DFT results

Task: estimate the HSE06+D3(BJ) result for an O vacancy near the a-Al₂O₃/SnO(001) interface (2.8 Å from interface 2 on the SnO side, site with 4 Sn neighbors) (remark: one site in one model; one charge is only metastable; not converged with the cell's size; this method missed its lab check; includes rebonding).
Answer: defect transition level above the valence band of SnO for charge +2 → +1, without lattice relaxation after the transition 0.62 eV, lattice relaxation energy following the vertical +2 → +1 transition 0.75 eV, defect transition level above the valence band of SnO for charge +1 → +2, without lattice relaxation after the transition -0.51 eV, lattice relaxation energy following the vertical +1 → +2 transition 0.38 eV and total mass-weighted displacement, +2/+1 11.9 amu^½ Å